DFT results

* InGaZnO4 quenched into the amorphous state at 270 K ps⁻¹, In atom (bonded to 5 O; 2.74 Å from the defect) at an O vacancy (charge +2; the missing O was bonded to 3 In; nearest metals In at 2.3 Å, In at 2.5 Å, In at 2.7 Å, In at 3.2 Å and Ga at 3.5 Å): r²SCAN (remark: not checked against measurements; a learned potential made the glass; without the cell's charged background, about 0.2 eV higher per unit of positive charge; with the core hole its sign may differ) initial-state ΔBE(In 1s) vs. the In mean in the defect-free film 0.10 eV, defect-induced initial-state shift in the In 1s binding energy of the same atom 0.08 eV
* bare Cu(100), HfCl4 adsorbed on a full inhibitor layer of aniline (bound by aniline → C6H6N* + ½ H2; 3.9 per nm²), 1.01 nm² cell: transition-state theory on optB88-vdW//r²SCAN+rVV10 (remark: not checked against measurements; with estimated vibrations) E_a(molecular desorption, 250 °C) in the Arrhenius rate law 0.63 eV, log10 k_des (k_des in s⁻¹) for desorption of the intact molecule at 150 °C 8.9, log10 k_des (k_des in s⁻¹) for desorption of the intact molecule at 250 °C 10.4, log10 k_des (k_des in s⁻¹) for desorption of the intact molecule at 350 °C 11.4